We ran r2SCAN+rVV10 on Rb2AgCl7 [No. 12] and found that its electron mass (along c) is 0.61 m_e and its electron mass (along b) is 0.65 m_e.
We ran r2SCAN on ScTaNbO6 [No. 102] and found that its electron mass (in the ab plane) is 3.2 m_e and its electron mass (along c) is 1.4 m_e.
We ran r2SCAN on SrGaGeH [No. 156] and found that its electron mass (in the ab plane) is 0.20 m_e and its electron mass (along c) is 0.90 m_e.
When K3TaCl2F6 [P-3m1] is calculated with r2SCAN, the electron mass (along c) is 5.1 m_e.
When PbTc(PO4)2 [No. 12] is calculated with r2SCAN, the electron mass (along c) is 4.8 m_e, the electron mass (along b) is 7.1 m_e and the electron mass (normal to the bc plane) is 12 m_e.
We ran r2SCAN+rVV10 on Na2Bi2US6 [No. 12] and found that its electron mass (at 8° from a) is 10 m_e, its electron mass (along b) is 14 m_e and its electron mass (at 8° from the normal to the ab plane) is 29 m_e.
We ran r2SCAN on ordered LiMg0.5Cd0.5Cl3 [No. 146] and found that its electron mass (in the ab plane) is 0.62 m_e and its electron mass (along c) is 0.56 m_e.
We ran r2SCAN+rVV10 on H2Si2O3 [No. 148] and found that its electron mass (in the ab plane) is 1.8 m_e and its electron mass (along c) is 0.94 m_e.